Calculated properties

Calculations on ordered Sn₀.₀₆₂₅Ge₀.₀₆₂₅Si₀.₈₇₅ (space group #111) with GGA-PBEsol (remark: doubtful: the gap is so narrow that the bands may be inverted) yield an electron effective mass of 0.26 m_e.
Calculations on BaTi₂O₅ (barium dititanate) (space group #12) with r²SCAN yield an electron effective mass of 0.90 m_e.
Calculations on Sr3HfTiO7 (space group I4mm) (-1% biaxial strain in the (110) plane) with GGA-PBEsol yield an electron effective mass of 0.65 m_e.
Calculations on 3R-copper aluminum oxide (-1.6% isotropic strain within the (0001) plane) with GGA-PBEsol yield an electron effective mass of 0.68 m_e.
Calculations on TiSiC₂ (space group #8) (in the unit cell of HfSiC₂) with GGA-PBE yield an electron effective mass of 0.91 m_e.
Calculations on BN (boron nitride) (space group #42) (-2% [010] uniaxial strain) with LDA yield an electron effective mass of 0.45 m_e.
Calculations on ordered Ge₀.₃Si₀.₇ (space group #8) (+2.4% [100] uniaxial strain) with GGA-PBE yield an electron effective mass of 0.27 m_e.
With GGA-PBE, we obtain for scandium gallium oxide (Sc₃GaO₆) (space group #146) an electron effective mass of 1.84 m_e.
Calculations on ordered Mg₀.₅Zn₀.₅Cl₂ (space group #12) (+1.6% isotropic strain within the (100) plane) with r2SCAN+D4 yield an electron effective mass of 0.49 m_e.
With GGA-PBE, we obtain for barium lead titanium oxide (BaPbTi₂O₆) (space group #38) (in the unit cell of BaPbZr₂O₆) an electron effective mass of 1.32 m_e.
With rev-vdW-DF2, we obtain for ZrSnSSe₃ (space group #156) (-1.2% isotropic strain within the (0001) plane) (remark: doubtful: the gap is so narrow that the bands may be inverted) an electron effective mass of 0.40 m_e.
With GGA-PBEsol, we obtain for a sheet of ZrPtS2Se2 an electron effective mass of 0.41 m_e.
Calculations on KLaO2 (space group R-3m) (+2.4% biaxial strain in the (10-10) plane) with GGA-PBEsol (remark: doubtful) yield an electron effective mass of 0.81 m_e.
Calculations on AgVO₃ (silver metavanadate) (space group #227) (in the unit cell of AgTaO₃) with GGA-PBE yield an electron effective mass of 0.43 m_e.
Calculations on Si₂N₂O (disilicon dinitride oxide) (space group #36) (-1.2% isotropic strain within the (010) plane) with GGA-PBE yield an electron effective mass of 0.46 m_e.
With r²SCAN, we obtain for alpha-chromia an electron effective mass of 2.43 m_e.
With rev-vdW-DF2, we obtain for lead tin oxide (Pb₃SnO₄) (space group #6) (-2% isotropic strain within the (001) plane) (remark: doubtful: the k-points may have missed a band edge, or a crossing of bands) an electron effective mass of 0.50 m_e.
Calculations on rhombohedral BiAlO3 (space group R3c) (-1.2% uniaxial strain along [0001]) with GLLB-SC yield an electron effective mass of 0.43 m_e.
With GGA-PBEsol, we obtain for barium tin niobium oxide (Ba₃SnNb₂O₉) (space group #164) (under +0.75% shear between [11-20] and [1-100]) (remark: doubtful) an electron effective mass of 1.17 m_e.
With GGA-PBE, we obtain for BaSrTi₂O₆ (BST50) (space group #107) (-1% [100] uniaxial strain) an electron effective mass of 0.57 m_e.
With SCAN, we obtain for YbMg₂SbBi (space group #156) (-0.75% [0001] uniaxial strain) an electron effective mass of 0.25 m_e.
Calculations on ZnGeN2 (space group P21/c) (+2% uniaxial strain along [100], other dimensions held) with GGA-PBE yield an electron effective mass of 0.16 m_e.
Experimentally, SiO2 (amorphous) has an electron mass of 0.5 m_e (film, tunnelling effective mass, thermally grown thin oxide, Fowler-Nordheim tunnelling). With GGA-PBEsol, we obtain for SiO₂ (silica) (space group #33) (under +0.75% shear between [100] and [010]) an electron effective mass of 0.53 m_e.
With GGA-PBEsol, we obtain for Na₂SiO₃ (sodium metasilicate) (space group #36) an electron effective mass of 0.46 m_e.